First-principles data

crystal	space group	case	functional	remark	result
amorphous CaMgSi2O6	-	one Ar atom, at one cell's bottleneck, in a ring of 2 Mg, 4 Si and 6 O atoms, centred 1.27 Å from the nearest atom of the undisturbed glass, closest contact Ar to O 2.69 Å	r2SCAN on r2SCAN+rVV10 geometries	not checked against measurements; a learned potential made the glass; bonds of the glass change; the top is approximate, as no saddle converged	permeation energy barrier ΔE_perm (top of the easiest pathway through the glass, with the free gas as zero) 2.46 eV; bottleneck energy of the easiest diffusion path through the glass, relative to the most stable site 1.91 eV
gaseous WO2(OH)2	-	-	ωB97X-D3(BJ)	-	μ_tot 3.01 D
wurtzite AlN	No. 186	complex of Ti replacing Al and Ge replacing Al, charge +1, spin 1/2, about Cs symmetry, nucleus: Al with 4 N at 1.87 to 1.90 Å, 2.97 Å from the atom with the most spin, mean of 2 alike	DD-PBE0 on HSE06 geometries	-	²⁷Al quadrupolar coupling constant 3.46 MHz; integrated spin magnetization in the atom's Voronoi volume 0.003 electrons
monoclinic HfO2	P21/c	W on Hf's site next to a vacancy of Hf, charge -3, spin 1/2, about C1 symmetry, nucleus: O with 1 W at 1.85 Å and 1 Hf at 2.01 Å, 1.85 Å from the atom with the most spin	HSE06	-	smallest-magnitude principal value of the ¹⁷O hyperfine tensor 11.9 MHz; intermediate-magnitude principal value of the ¹⁷O hyperfine tensor 16.1 MHz; largest-magnitude principal value of the ¹⁷O hyperfine tensor -25.3 MHz; core-polarisation term of the isotropic ¹⁷O HFCC 7.51 MHz
hydroxylated anatase TiO2(001), with 4.7 terminal OH per nm²	-	surface O atom (bonded to 2 Ti, and to Ti of the adsorbate; 1.1 Å below the adsorbate-free surface's top heavy atom) beside the adsorbed product of the step O-TiCl3* + H2O → O-TiCl2(OH)* + HCl (earlier: TiCl4 binds at O-H and loses Cl as HCl), coverage 0.78 per nm²	r2SCAN on r2SCAN+rVV10 geometries	the real surface's full reconstruction is left out; the product may have lower forms	Bader charge on O in the ground state -1.14 e; Bader atomic charge q(O) in the core-hole final state, hole charge counted -0.74 e
Cl diffusion into the Co/Si-terminated CoSi(100) surface	-	θ = 1.3 Cl atoms nm⁻², penetration from the preferred surface site to the preferred site 2.15–4.3 Å deep	BEEF-vdW + harmonic transition-state theory on rescaled rev-vdW-DF2 geometries and vibrations	not checked against measurements; a lower route may have been missed; the saddle leads to a state with a displaced host atom	log₁₀ k (T = 200 °C, k in s⁻¹) -93.9; log₁₀ k (T = 300 °C, k in s⁻¹) -75.4; log₁₀ k (T = 400 °C, k in s⁻¹) -62.5
amorphous Ga-Zn oxide (Ga:Zn = 1:1)	-	O atom (bonded to 2 Ga and 1 Zn; 3.47 Å from the defect) at interstitial H (charge -1; as H on metal; nearest metals Zn at 1.6 Å, Ga at 1.8 Å, Zn at 2.4 Å, Ga at 3.0 Å and Zn at 3.1 Å)	r2SCAN	not checked against measurements; a learned potential made the glass; usually not the lowest form at this charge; without the cell's charged background, about 0.2 eV higher per unit of positive charge; with the core hole its sign may differ	initial-state O 1s core-level binding energy shift relative to the O average in the defect-free film 0.16 eV; O 1s BE shift (initial state only, same atom, defective minus pristine) -0.01 eV
V2AlC	No. 194	N trapped at a vacancy of Al, N coordinated by 2 Al and 2 V, vacancy formation energy included, N from NH3 releasing H2, removed Al referenced to elemental Al	r2SCAN	not checked against measurements	energy of solution ΔE_sol (ZPE not included) 3.02 eV; ZPE-corrected solution energy 2.59 eV
NH3 adsorbed on Rh(111) with an F precoverage of 11.9 nm⁻²	-	slab area 1.01 × 10⁻¹⁴ cm² per cell	RPBE//rev-vdW-DF2	the same calculation in rev-vdW-DF2 missed its lab check on clean surfaces	adsorption energy E_ads (negative = bound) -1.57 eV; coverage-induced change in adsorption energy from the clean surface (positive if weaker) -0.98 eV
non-crystalline Ga-Zn oxide of metal composition Ga:Zn = 2:1	-	Ga atom (bonded to 4 O; 3.87 Å from the defect) at interstitial H (charge -1; as a hydroxyl; nearest metals Ga at 2.4 Å, Zn at 2.7 Å, Ga at 2.7 Å, Ga at 3.0 Å and Zn at 3.1 Å)	LAK on r2SCAN geometries	such values missed their lab check; a learned potential made the glass; metals trap two of the electrons	gallium-71 quadrupolar coupling C_Q 13.9 MHz
monoclinic (P21/c) HfO2 with Y on 12.5% of the cation sites and compensating vacancies on 3.12% of the O sites	-	clamped to the polar phase's (001) plane at -2% biaxial strain, in its own lowest orientation, one quasi-random Hf28Y4O62 cell	PBEsol	not checked against measurements	⟨ε^S⟩, static relative permittivity 17.2; zero-frequency out-of-plane permittivity, strain-clamped, with the long axis along the film normal and an in-plane twofold axis 15.5; one third of the trace of the optical dielectric tensor 4.85; lowest principal clamped static permittivity ε^S 15.2; intermediate principal static dielectric constant at constant strain 17.8; largest principal low-frequency dielectric constant, clamped (fixed strain) 18.8
HfC	No. 225	F diffusing interstitially, resting configuration: F substitutes for C and expels it, in 1 bar HF + 1 bar H2, ideal dilute solution without compound formation	r2SCAN+rVV10 + harmonic transition-state theory on rescaled r2SCAN geometries and vibrations	not checked against measurements; reaching this path from the most stable site may cost more	log10 permeability in atoms/(m·s) at 100 °C -58.2; log10 permeability in atoms/(m·s) at 400 °C -24.3; log10 permeability in atoms/(m·s) at 800 °C -8.5
second transition state in the aqueous cleavage of the Si-O bond of SiF3-OTi(OH)3 (a cluster model of a silicate of Ti) by water (helped by H3PO4)	-	3 further explicit waters, etchant at 1 mol/L, associative path; at this point: H transfer	ωB97M-V/SMD//B3LYP-D4	-	Wiberg bond index (WBI) for the Si-O bond to the departing group 0.71; central Si atomic charge (IAO) 2.02 e; leaving-oxygen IAO charge -0.85 e
S at a subsurface interstitial site of Si-terminated TaSi2(10-12)	-	1.0 S nm⁻², minimum-energy subsurface site no deeper than 2.15 Å	rev-vdW-DF2	this method missed its lab check on pure metals; a host atom moved far off its site; metastable, as a structure with a displaced host atom lies over 1 eV lower	E_abs(S) relative to gas-phase H2S minus H2 (negative = energetically favorable) 3.10 eV; energy relative to the adsorbed state S* 5.35 eV
rhombohedral Bi2Se3	-	C interstitial defect, dopant-favourable growth limit, μ_C − μ_C(elemental) = 0 eV	r2SCAN+rVV10 with HSE06 band edges	a lower state may be missing; not checked against measurements	energy of formation for net charge +4 with the electron chemical potential at the VBM 2.57 eV; energy of formation for net charge +3 with the electron chemical potential at the VBM 2.99 eV; energy of formation for net charge +2 with the electron chemical potential at the VBM 3.41 eV; energy of formation for net charge +1 with the electron chemical potential at the VBM 3.85 eV; energy of formation for net charge 0 with the electron chemical potential at the VBM 4.37 eV; energy of formation for net charge -1 with the electron chemical potential at the VBM 5.23 eV
the gas-phase ligand exchange Ni(EtCp)2 + Al(CH3)3 → Ni(EtCp)(CH3) + Al(EtCp)(CH3)2	-	-	transition-state theory with Eckart tunneling on PBE0-D3(BJ)//ωB97X-D3(BJ)	not checked against measurements	log₁₀[k∞(100 °C)/(cm³ molec⁻¹ s⁻¹)] -22.9; log₁₀[k∞(200 °C)/(cm³ molec⁻¹ s⁻¹)] -19.9; log₁₀[k∞(300 °C)/(cm³ molec⁻¹ s⁻¹)] -18.6; log₁₀[k∞(400 °C)/(cm³ molec⁻¹ s⁻¹)] -18.1
one F atom on free-standing monolayer h-BN with a 21.8° tilt boundary of pentagons and heptagons, with N-N bonds	-	the relaxed defect's two sides differ, and one is called the upper, where it lands from below	HSE06-D3(BJ) on r2SCAN+rVV10 geometries	the gap may be that of the cell's other boundary	theoretical Γ-point energy gap Eg in a supercell with 96 sheet atoms 1.85 eV
amorphous 1:1:2 indium-gallium-zinc oxide	-	Zn atom (neighbours O at 1.86, 1.87 and 1.97 Å; nearest metal Ga at 2.89 Å; 2.34 Å from the defect) at an O vacancy (charge +1; the missing O was bonded to 2 Ga and 1 Zn; nearest metals Ga at 1.9 Å, Zn at 2.3 Å, Ga at 2.4 Å, Zn at 3.1 Å and Ga at 3.5 Å)	LAK on r2SCAN geometries	a learned potential made the glass; this form is never the stable one in HSE06	s-like net spin within the atom's PAW radius 0.008 electrons; atomic p spin population (PAW sphere) 0.025 electrons; d contribution to the atomic spin moment inside the PAW sphere 0.025 electrons
wurtzite GaN	No. 186	complex of the N self-interstitial and Mn replacing Ga, charge 0, spin 5/2, about C1 symmetry, nucleus: Ga with 4 N at 1.93 to 1.96 Å, 3.1 Å from the atom with the most spin	DD-PBE0 on HSE06 geometries	a state with opposed spins is lower; not HSE06's ground state; the isotropic part lacks core polarization	⁶⁹Ga isotropic hyperfine coupling 10.4 MHz; Ga-69 dipolar hyperfine constant A_dip (A∥ = A_iso + 2A_dip) 0.81 MHz
clean β-Ga2O3(010) slab	-	ordered monolayer of the thiol C6H6S (R-SH → RS* + H*, R = phenyl, H* on a surface anion)	BEEF-vdW on rev-vdW-DF2 geometries	not checked against measurements; the uncoated surface has a lower, rebuilt form; a small difference, which magnifies errors	energy change per molecule added on taking the packing density from 1.46 to 2.91 per nm² (negative if energy is released) -1.7 eV; energy change per molecule added on taking the packing density from 2.91 to 4.37 per nm² (negative if energy is released) -0.8 eV
4H-SiC	-	complex of P replacing C and N replacing C, most stable configuration of each charge state	r2SCAN	the pair may not be bound; not checked against measurements	lowest principal value of the force dipole tensor at defect charge q = +2, Fermi level at the top of the valence band (positive when it dilates the crystal) 6.9 eV; intermediate principal component of the defect elastic dipole in charge state +2, Fermi energy at the valence-band maximum, positive for a defect that expands the host 16.3 eV; P_max(q = +2, EF = E_VBM), largest eigenvalue of the elastic dipole tensor (positive = expansion) 16.4 eV
breaking by HF2⁻ in the presence of NH4⁺, in water, of the Si-Si bond of an edge SiF2-Si on a ten-atom silicon cage capped with H (a (100)-face cluster model of silicon)	-	3 additional explicit water molecules, 1 M preassociated etchant, associative pathway	PBE0-D3(BJ)/SMD//B3LYP-D4	this method missed its lab check; no saddle was found, so a constrained structure stands in for it	Gibbs energy change from the separated reactants to transition state 2 (Si–Si bond scission) at 25 °C 59.3 kJ/mol
the second transition state in the aqueous cleavage of the Si-O bond of Si(OSiH3)(OH)2-OSiH3 (a cluster model of SiO2) by H3PO4	-	no further explicit waters, etchant at 1 mol/L, associative path; at this point: Si-O breaks	B3LYP-D4/C-PCM	-	Si-O bond distance (bond to the leaving group) 2.227 Å; absolute value of the imaginary frequency 74 1/cm
Nb2N	No. 162	Hf replacing Nb	r2SCAN	not checked against measurements	solution energy of Hf relative to bulk Hf and bulk Nb -0.64 eV